Simulation summary

HSE06 predicts that the Sc-Ti pair (Sc_Hf–Ti_Hf) in HZO (HfZrO4) (Pc, No. 7) (polar orthorhombic phase, Hf and Zr in alternate (001) planes, charge 0, spin 1/2, about C1 symmetry, nucleus: O with 1 Sc at 2.16 Å, 1 Ti at 2.16 Å, 1 Zr at 2.28 Å and 2 O at 2.40 to 2.48 Å, with the most spin) (remark: a lower, rearranged state exists) has an isotropic ¹⁷O hyperfine coupling a of -50.2 MHz, an axial ¹⁷O hyperfine coupling b (A∥ = a + 2b) of -119 MHz, a quadrupole coupling eQVzz/h of ¹⁷O of -13.1 MHz, a field-gradient asymmetry η of 0.10, a net spin on the atom (in its Voronoi cell) of 0.794 electrons and a net s spin on the atom (in its PAW sphere) of 0.012 electrons.
RPBE on r²SCAN+rVV10 geometries predicts that a single Cd atom on free-standing graphene with a divacancy co-doped by N and O alternating over its 4 rim sites (remark: the same calculation in r2SCAN+rVV10 missed its lab check; may not be converged) has a binding energy (at its deepest site, against the free atom, positive if bound) of -0.98 eV, an energy relative to the free atom (at the transition state for passing through) of 2.52 eV, an energy relative to an adatom on the pristine sheet (at its deepest site) of 0.87 eV and an energy relative to an adatom on the pristine sheet (at the transition state for passing through) of 2.40 eV.
HISS gives the B-Cu pair (B_Si–Cu_i) in alpha-quartz silica (P3_221, No. 154) (spin magnetic moments of 1 and 0 μB in charge states -1 and -2, respectively, metastable in charge state -1) (remark: it has rearranged away from the named sites; one charge is never the lowest (negative U); such barriers missed their lab check, and real ones can be far lower) a classical capture barrier from the configuration-coordinate curves (electron capture at charge -1) of 1.73 eV and a Marcus capture barrier (electron capture at charge -1) of 1.11 eV.
LAK on r²SCAN geometries gives an O atom (bonded to 1 Ga and 3 Zn; 3.01 Å from the defect) at an O vacancy holding one H (charge +1; as H on metal; the missing O was bonded to 4 Zn; nearest metals Zn at 1.8 Å, Zn at 2.1 Å, Zn at 2.7 Å, Zn at 2.8 Å and Ga at 3.5 Å) in amorphous In-Ga-Zn-O (In:Ga:Zn = 1:3:6) (remark: such values missed their lab check; a learned potential made the glass) a quadrupole coupling C_Q of ¹⁷O of 4.00 MHz.
RPBE on r²SCAN+rVV10 geometries predicts that a shorted capacitor of wurtzite Al0.67Sc0.33N (0001) on Pt(111) and under Au(111) (8 cation planes thick, ordered alloy with zigzag chains of the rarer cation, fcc Pt and fcc Au strained to fit the film, abrupt single-domain model) (remark: not checked against measurements; such voltages were far off in lab checks, mostly with the wrong sign) has a built-in voltage (top electron barrier minus bottom, at zero displacement field) of -0.07 V.
r2SCAN gives polar orthorhombic (Pca21) ZrO2 ((011) film at -2% biaxial strain, uniform polarization reversal with oxygen crossing the cation planes, through Pbcm) (remark: the same calculation in r2SCAN+rVV10 missed its lab check; real films switch at far lower fields) an intrinsic coercive field from the path's steepest slope (forward) of 14.5 MV/cm and an intrinsic coercive field from the path's steepest slope (backward) of 14.5 MV/cm.
HSE06 on r²SCAN+rVV10 geometries gives an R-type WSi2N4 bilayer with AbBcBbA BcCaCcB stacking (under +2% biaxial strain, stacking listed bottom to top, anions in uppercase) (remark: not checked against measurements) a valence band maximum relative to the vacuum above (at Γ) of -5.182 eV, a share of the valence band maximum on layer 1 from the bottom of 96 %, a share of the valence band maximum on layer 2 from the bottom of 4 %, a conduction band minimum relative to the vacuum above (at K) of -3.162 eV, a share of the conduction band minimum on layer 1 from the bottom of 0.00 % and a share of the conduction band minimum on layer 2 from the bottom of 100 %.
rev-vdW-DF2//r²SCAN+rVV10 predicts that a rearranged form of hydroxylated tetragonal SrTiO3(001), SrO-ended, with OH that bridge two Sr and lattice OH, after adsorbing 0.8 HCl per nm² (1.21 nm² cell) (remark: a rebuilt layer, which a real surface needn't reach) has a shift of the vacuum level from the unmodified surface (against the potential deep in the slab) of 0.50 eV.
HISS gives an O substitutional on Sb (O_Sb) in zinc-blende gallium antimonide (F-43m, No. 216) (spin magnetic moments of 1 and 0 μB in charge states 0 and -1, respectively, metastable in charge state -1) (remark: one charge is never the lowest (negative U); such values missed their lab check) a vertical emission energy if radiative (electron capture at charge 0) of 0.09 eV, a vertical photoionization energy (electron release from charge -1) of 0.75 eV, a vertical emission energy if radiative (hole capture at charge -1) of 0.33 eV and a vertical photoionization energy (hole release from charge 0) of 0.99 eV.
r²SCAN+rVV10//rev-vdW-DF2 predicts that the reaction AlH3(N(CH3)3)* → AlH2(N(CH3)3)* + H* on Al-terminated Al3Ti(110) precovered with 6.4 I per nm² (1.4 nm² cell) (remark: the same calculation in rev-vdW-DF2 missed its lab check on clean surfaces' barriers; the layer has a lower arrangement that the search missed; any barrier to entering the layer is left out) has an energy of the transition state relative to the gas-phase reactant of -1.13 eV.
ωB97X-D3(BJ) predicts that the reactant-side complex (gas-phase ligand exchange, Mo(CH3)3F3 + Al(CH3)3 → Mo(CH3)4F2 + Al(CH3)2F) (in the singlet electronic state) has an entropy at 298 K and 1 bar relative to the separated reactants of -172.6 J/(mol K) and a total Hirshfeld charge on the first reactant's atoms of 0.31 e.
r2SCAN gives a Ga atom (bonded to 4 O; 2.88 Å from the defect) at an O vacancy holding one H (charge +1; as H on metal; the missing O was bonded to 1 Ga and 2 Zn; nearest metals Zn at 2.0 Å, Ga at 2.1 Å, Zn at 2.3 Å, Ga at 2.9 Å and Ga at 3.2 Å) in Ga-Zn-O in the amorphous phase (Ga:Zn at. ratio 1:1) (remark: not checked against measurements; a learned potential made the glass; without the cell's charged background, about 0.2 eV higher per unit of positive charge; with the core hole its sign may differ) an initial-state Ga 1s binding-energy shift (relative to its element's mean in the defect-free film) of 0.40 eV and an initial-state Ga 1s binding-energy shift (relative to the same atom without the defect) of 0.21 eV.
ωB97M-V/SMD//B3LYP-D4 gives the aqueous cleavage of the Ge-Si bond of GeH(SiH3)(OH)-SiH3 (a cluster model of SiGe) by water (helped by H3PO4) (3 further explicit waters, etchant at 1 mol/L, direct path with no adduct) (remark: this method missed its lab check) an electronic energy of the reactant complex relative to the separated reactants of -40.1 kJ/mol, an electronic energy of the first transition state relative to the separated reactants (Ge-O forms, Ge-Si breaks and H transfer) of 114.9 kJ/mol, an electronic energy of the first intermediate relative to the separated reactants (with the bond broken and a new group on the center) of 118.7 kJ/mol, an electronic energy of the second transition state relative to the separated reactants (H transfer) of 117.3 kJ/mol, an electronic energy of the second intermediate relative to the separated reactants (with the bond broken and a new group on the center) of 114.2 kJ/mol and an electronic energy of the third transition state relative to the separated reactants (2 H transfers) of 119.0 kJ/mol.
r2SCAN gives ruthenium monosilicide (RuSi) (Pm-3m, No. 221) (uniaxial strain εzz, z ⊥ (110), εxx = εyy = εxy = 0) (remark: past the first instability in r2SCAN) a volume change (at 9% tensile strain) of 9.0 %, a volume change (at 12% tensile strain) of 12.0 %, a volume change (at 15% tensile strain) of 15.0 %, a volume change (at 18% tensile strain) of 18.0 %, a volume change (at 21% tensile strain) of 21.0 % and a volume change (at 24% tensile strain) of 24.0 %.
rev-vdW-DF2 gives Al(CH3)ClI* → Al(CH3)Cl* + I* on the Al-terminated D0₂₃ ZrAl3(110) surface (remark: this method puts whole depositions too far uphill) a reaction energy (each species adsorbed separately) of -0.18 eV.
transition-state theory on HSE06-D3(BJ)//r²SCAN+rVV10 gives the reaction GeH4(g) → GeH3* + H* (dissociative adsorption; GeH3 goes to the Ga atom and H to the P atom) at two bonded surface atoms (bare Ga and bare P) on clean GaP(110) (1.25 nm² cell) (remark: r2SCAN+rVV10 missed its lab check on barriers) a log10 of the rate of crossing the barrier in s⁻¹ (from the gas at 1 Torr, per free site, 400 °C) of -2.1, a log10 of the rate of crossing the barrier in s⁻¹ (from the gas at 1 Torr, per free site, 550 °C) of -1.0, a log10 of the rate of crossing the barrier in s⁻¹ (from the gas at 1 Torr, per free site, 700 °C) of -0.2, a log10 of the rate constant of crossing the barrier in s⁻¹ (from the adsorbed state, 400 °C) of 3.8, a log10 of the rate constant of crossing the barrier in s⁻¹ (from the adsorbed state, 550 °C) of 5.4 and a log10 of the rate constant of crossing the barrier in s⁻¹ (from the adsorbed state, 700 °C) of 6.6.